Mo2WTa2S10 (Cm), two-dimensional crystal, 2 monolayers; rev-vdW-DF2; electronic DOS in a window of about ±0.2 eV centered on the Fermi energy 0.344 states/eV per atom
(110)-oriented AlIr3V2 surface (P4/mmm), 7.9-Å-thick slab; HSEsol+SOC; electronic DOS in a window of about ±0.2 eV centered on the Fermi energy 0.633 states/eV per atom
Ca2AuGa (Amm2), (010) surface, 4.1 Å film; r²SCAN+SOC (remark: doubtful); electronic DOS in a window of about ±0.2 eV centered on the Fermi energy 0.603 states/eV per atom
(001)-oriented La2Sb surface (Pnma), 21.0-Å-thick slab; HSE12; electronic DOS in a window of about ±0.2 eV centered on the Fermi energy 0.794 states/eV per atom
(100)-oriented SnNi6Se2 surface (I4mm), 3.6-Å-thick slab; HSE06; electronic DOS in a window of about ±0.2 eV centered on the Fermi energy 0.396 states/eV per atom
(11-20)-oriented GaZnMg surface (P-6m2), 13.0-Å-thick slab; MS-PBEl; electronic DOS in a window of about ±0.2 eV centered on the Fermi energy 0.388 states/eV per atom
FeV2 (P-3m1); LDA; electronic DOS in a window of about ±0.2 eV centered on the Fermi energy 0.633 states/eV per atom
(100)-oriented Pt2RhB surface (Pmmn), 5.6-Å-thick slab; HSE06 (remark: doubtful: the cells may differ in a second way, such as a distortion that only some of them made, so their differences needn't come from the stated change); electronic DOS in a window of about ±0.2 eV centered on the Fermi energy 0.518 states/eV per atom
LuAgSn (P63mc); SOGGA; electronic DOS in a window of about ±0.2 eV centered on the Fermi energy 0.166 states/eV per atom
V2S3 (R-3c), (11-20) surface, 5.6 Å film; HSE06 (remark: doubtful: a missing or small moment may come from starting with too little spin, or none); electronic DOS in a window of about ±0.2 eV centered on the Fermi energy 0.373 states/eV per atom
Y2PtAg (P4/mmm), (110) surface, 9.9 Å film; SCAN+rVV10 (remark: doubtful); electronic DOS in a window of about ±0.2 eV centered on the Fermi energy 0.716 states/eV per atom
(110)-oriented PdZrHfMg surface (P4mm), 6.9-Å-thick slab; rev-vdW-DF2; electronic DOS in a window of about ±0.2 eV centered on the Fermi energy 1.000 states/eV per atom